Simulation summary

formula	functional	result
RuAl(110) coating on C-ended WC(0001)	r2SCAN+rVV10	work of separation (WoS) 5.82 J m-2; effective work of adhesion min(W$_{sep}$, 2γ_metal) 5.40 J m-2; wetting angle 0 deg; metal–substrate distance 1.52 Å
Ge/Si0.375Ge0.625 on Ge(001)	HSE06 + SOC	conduction-band offset (Si$_{0.375}$Ge$_{0.625}$ minus Ge) -0.217 eV; valence-band offset (Ge minus Si$_{0.375}$Ge$_{0.625}$) 0.220 eV; computed band gap E$_g$ of Ge 0.716 eV; computed band gap E$_g$ of Si$_{0.375}$Ge$_{0.625}$ 0.719 eV